* Al6 Cu1 Ni1 Pt2 (space group P3m1), Ge_{Al} center (next to 3 Cu and 3 Pt), substituted fraction x = 1/24: r²SCAN density of states within about 0.4 eV of the Fermi energy 0.199 states/eV per atom
* O8 Sr1 Ti4 (space group R-3m), Zr_{Ti} center (site 1 of 2), substituted fraction x = 1/8: GGA-PBEsol energy of substitution -0.19 eV